| Formula | Symmetry | Case | Theory | Remark | Theoretical band gap E_g [eV] |
|---|---|---|---|---|---|
| SrPdTe | I41md | (110) surface, 9.4 Å film | r2SCAN | - | 0.72 |
| Ti3SiGe5 | C2 | - | HSE06 | - | 0.00 |
| In2Ga2BAs5 (010) | Cm, No. 8 | 7.9 Å thick | HSE06 | - | 1.40 |
| FeIr2 | C2/m | (100) surface, 14.0 Å film | r2SCAN | not the ground state | 0.00 |
| Sr2CuS2O | Immm, No. 71 | - | r2SCAN | - | 0.00 |
| Pb2MgGeS4 | Pmm2 | - | LMBJ | - | 0.67 |
| SbAsTe3 | Pnma, No. 62 | isolated sheet, N = 2 layers | r2SCAN+D3(BJ) | - | 0.81 |
| Rb2TeO2F4 | I4/m | (101) surface, 15.3 Å film | HISS+SOC | - | 6.43 |
| Cu3ZnAl2 | Imma | (001) surface, 6.3 Å film | vdW-DF2 | - | 0.00 |
| Li2BaMg2Si2 (10-10) | R-3m, No. 166 | 6.5 Å thick | HSE06 | - | 0.00 |
| MgLu2TiO6 (010) | P2_1/c, No. 14 | 8.3 Å thick | HSE03 | - | 4.39 |
| LiCo6Ge6 | P6/mmm, No. 191 | - | HSE06 | - | 0.00 |